Simulation summary

Within r2SCAN, LiZn2F5 [C2/c] is found to have a density of 4.40 g/cm³, an energy above competing phases of 28 meV/atom and a cohesive energy of 3.82 eV/atom.
Mn3Fe3(PO4)4 [P-1] was studied in r2SCAN, where its density equals 3.91 g/cm³, its energy above competing phases equals 21 meV/atom and its cohesive energy equals 5.32 eV/atom.
D8₈ Mn5Si3 was studied in r2SCAN, where its density equals 5.90 g/cm³, its energy above competing phases equals -61 meV/atom, its cohesive energy equals 4.14 eV/atom and its states at Fermi level equals 0.35 per eV per atom. Experiment gives Mn5Si3 (P63/mcm) a density of 6.01 g/cm³ (hexagonal).
AgZn2InS4 [I-4] was studied in r²SCAN+rVV10, where its density equals 4.63 g/cm³, its energy above competing phases equals 11 meV/atom and its cohesive energy equals 3.44 eV/atom.
InGa3As4 [P-43m] was studied in r²SCAN+rVV10, where its density equals 5.43 g/cm³, its energy above competing phases equals 20 meV/atom and its cohesive energy equals 3.40 eV/atom.
Mg2Rh5SiB2 [P4/mbm] was studied in r2SCAN, where its density equals 8.23 g/cm³, its energy above competing phases equals -101 meV/atom, its cohesive energy equals 5.52 eV/atom and its states at Fermi level equals 0.18 per eV per atom.
Li2PdGe [F-43m] was studied in r2SCAN, where its density equals 5.86 g/cm³, its energy above competing phases equals -13 meV/atom, its cohesive energy equals 3.33 eV/atom and its states at Fermi level equals 0.33 per eV per atom.
Ca2AlO4 [I4/mmm] was studied in r2SCAN, where its density equals 3.55 g/cm³, its energy above competing phases equals 83 meV/atom, its cohesive energy equals 5.69 eV/atom and its states at Fermi level equals 0.39 per eV per atom.
ordered TiGe0.5Si1.5 [C222_1] was studied in r2SCAN, where its density equals 4.84 g/cm³, its energy above competing phases equals 65 meV/atom, its cohesive energy equals 5.02 eV/atom and its states at Fermi level equals 0.36 per eV per atom.
FeVO4·H2O [P-1] was studied in r²SCAN+U, where its density equals 3.28 g/cm³ and its energy above competing phases equals -6 meV/atom. Experiment gives FeVO4·H2O (P-1) a density of 3.28 g/cm³ (schubnelite).
Within r²SCAN+rVV10, NiIn4Sn4 [Cmmm] is found to have a density of 7.45 g/cm³, an energy above competing phases of 99 meV/atom, a cohesive energy of 3.24 eV/atom and a states at Fermi level of 0.48 per eV per atom.
HfTe2 [P-3m1] was studied in vdW-DF3-opt2, where its density equals 8.11 g/cm³, its energy above competing phases equals -89 meV/atom and its states at Fermi level equals 0.29 per eV per atom.
Within r²SCAN+U, CrO(OH) [Pmn21] is found to have a density of 4.51 g/cm³ and an energy above competing phases of -12 meV/atom. When CrO(OH) (bracewellite, Pnma) is measured, the density is 4.47 g/cm³ (single crystal).
Hf3BeN [Cmcm] was studied in r2SCAN, where its density equals 12.08 g/cm³, its energy above competing phases equals -19 meV/atom, its cohesive energy equals 6.51 eV/atom and its states at Fermi level equals 0.67 per eV per atom.
Y3N2 [R-3m] was studied in r²SCAN+rVV10, where its density equals 5.34 g/cm³, its energy above competing phases equals 32 meV/atom, its cohesive energy equals 6.12 eV/atom and its states at Fermi level equals 0.39 per eV per atom.
double perovskite Sr2GdRuO6 was studied in r2SCAN, where its density equals 6.32 g/cm³, its energy above competing phases equals -15 meV/atom and its cohesive energy equals 5.78 eV/atom.
hexagonal Pt2Si was studied in r2SCAN, where its density equals 15.90 g/cm³, its energy above competing phases equals 122 meV/atom, its cohesive energy equals 5.99 eV/atom and its states at Fermi level equals 0.18 per eV per atom. In experiments on it, the density is 16.271 g/cm³ (β, Fe2P type, X-ray density).
Within r2SCAN, Zr5S7 [P-1] is found to have a density of 4.71 g/cm³, an energy above competing phases of 30 meV/atom, a cohesive energy of 5.93 eV/atom and a states at Fermi level of 0.19 per eV per atom.
Tl2CdSnS4 [I-42m] was studied in r²SCAN+rVV10, where its density equals 6.29 g/cm³, its energy above competing phases equals 7 meV/atom and its cohesive energy equals 3.31 eV/atom.
Within r2SCAN, LaPaS4 [R-3m] is found to have a density of 5.68 g/cm³, an energy above competing phases of -50 meV/atom and a cohesive energy of 5.83 eV/atom.
MgCrO4 [Cmcm] was studied in r2SCAN, where its density equals 3.22 g/cm³, its energy above competing phases equals -82 meV/atom and its cohesive energy equals 5.04 eV/atom.
Within r²SCAN+rVV10, Ba2Ta2O7 [Cmcm] is found to have a density of 7.77 g/cm³, an energy above competing phases of 20 meV/atom and a cohesive energy of 7.08 eV/atom.
Within r²SCAN+rVV10, MnNi5As [P4/mmm] is found to have a density of 8.46 g/cm³, an energy above competing phases of 51 meV/atom, a cohesive energy of 4.61 eV/atom and a states at Fermi level of 0.65 per eV per atom.
Within r2SCAN, Sr2CoNiGe2N [Cm] is found to have a density of 5.72 g/cm³, an energy above competing phases of 56 meV/atom, a cohesive energy of 4.18 eV/atom and a states at Fermi level of 0.50 per eV per atom.
Within r²SCAN+rVV10, Sc2(SO4)(SeO3)2 [P2_1/c] (non-spin-polarized) is found to have a density of 3.55 g/cm³ and a cohesive energy of 5.14 eV/atom.
AlSiTe [P-3m1] was studied in r2SCAN, where its density equals 3.61 g/cm³, its energy above competing phases equals 3 meV/atom and its cohesive energy equals 3.82 eV/atom.
ScMn2Pd9 [P4/mmm] was studied in r2SCAN, where its density equals 10.17 g/cm³, its energy above competing phases equals 5 meV/atom, its cohesive energy equals 4.48 eV/atom and its states at Fermi level equals 0.71 per eV per atom.
Ca6Zn2In [P-62m] was studied in r²SCAN+rVV10, where its density equals 2.91 g/cm³, its energy above competing phases equals 39 meV/atom, its cohesive energy equals 2.38 eV/atom and its states at Fermi level equals 0.48 per eV per atom.
CuCd4Se5 [I-4m2] was studied in r2SCAN, where its density equals 5.59 g/cm³, its energy above competing phases equals 44 meV/atom, its cohesive energy equals 2.69 eV/atom and its states at Fermi level equals 0.27 per eV per atom.
Ga2SnTe [I-42d] was studied in r²SCAN+rVV10, where its density equals 5.43 g/cm³, its energy above competing phases equals 41 meV/atom and its cohesive energy equals 3.18 eV/atom.
ordered GaAs0.75P0.25 [P-43m] was studied in r2SCAN, where its density equals 5.03 g/cm³ and its energy above competing phases equals 6 meV/atom.
rock-salt NbN was studied in r2SCAN, where its density equals 8.27 g/cm³, its energy above competing phases equals 231 meV/atom, its cohesive energy equals 6.72 eV/atom and its states at Fermi level equals 0.43 per eV per atom. In the lab, it shows a density of 8.43 g/cm³ (B1 (NaCl)) and a cohesive energy of 7.405 eV per atom (NaCl type).